First-principles data

Crystal  Case  Theory  Remark  Result
clean TiN(100) surface  reaction H2 → H* + H* (with one H going to the surface's N), supercell area 1.16 nm², p_gas = 10 Pa  transition-state theory on rev-vdW-DF2//r2SCAN+rVV10  r2SCAN+rVV10 missed its lab check on barriers; with estimated vibrations  log10 of the rate constant from the adsorbed state in s⁻¹ at 250 °C 4.8
amorphous SiO2 with 4.1 OH per nm²  reaction [C2H3O2]* + Ru(chd)(CO)3 → [C2H3O2]Ru(chd)(CO)2* + CO (Ru(chd)(CO)3 = tricarbonyl(1,3-cyclohexadiene)ruthenium) at a full inhibitor layer of acetic acid (bound by AcOH + OH* → C2H3O2* + H2O; 3.4 per nm²), less one molecule per cell,, 1.45 nm² cell, gas at 10 Pa  transition-state theory on HSE06-D3(BJ)//r2SCAN+rVV10  not checked against measurements; from a constrained structure, not a true saddle; one patch of a glass that a learned potential made; the slab has a lower form; with estimated vibrations  log10 of the rate constant from the adsorbed state in s⁻¹ at 250 °C -3.2
Ru(0001) (clean surface)  reaction Ru(tmm)(CO)3 → C7H5O3Ru* + H* (by C-H scission; Ru(tmm)(CO)3 = tricarbonyl(trimethylenemethane)ruthenium) at a full inhibitor layer of N,N-dimethylaniline (bound by PhNMe2 → C8H10N* + ½ H2; 1.9 per nm²), supercell area 1.57 nm², p_gas = 10 Pa  transition-state theory on rev-vdW-DF2//r2SCAN+rVV10  not checked against measurements; the inhibitors move aside, over an unknown barrier; with estimated vibrations  log10 of the rate constant from the adsorbed state in s⁻¹ at 250 °C -3.1
amorphous Al2O3 with 7.2×10¹⁴ OH/cm²  reaction MoCl5 → MoCl4* + Cl* at a full inhibitor layer of dichlorodimethylsilane (bound by SiMe2Cl2 + H* → SiC2H6Cl* + HCl; 3.6 per nm²), supercell area 1.11 nm², p_gas = 10 Pa  transition-state theory on HSE06-D3(BJ)//r2SCAN+rVV10  not checked against measurements; a surface atom is drawn up, over an unknown barrier; an inhibitor lifts off the surface, over an unknown barrier; from a constrained structure, not a true saddle; includes a rearrangement of the surface; one patch of a glass that a learned potential made; other bonds change too; the slab has a lower form; the top may be a constrained point on the way into the layer; with estimated vibrations  log10 of the rate constant from the adsorbed state in s⁻¹ at 400 °C -17.9